[hybrid DFT (HSE06)] elemental barium, (0001)-cut slab, around 14 angstroms thick, outermost barium swapped out for calcium: calculated E_gap = 0.0 eV
[AM05] hexagonal Ag3In6Sr2 (No. 189): DOS within ~0.4 eV of E_F = 0.405 states/eV per atom
[DFT (r2SCAN)] tetragonal AgCa2F8La (No. 139), Ca-site Y (YCa), 1 in every 4 substituted: substitution energy E_sub = 1.0 eV
[r2SCAN+rVV10] Ca3MnNiO6 (R-3c), neutral O interstitial, 44-atom cell, from the pure elements (remark: not the ground state): formation energy E_f = 1.3 eV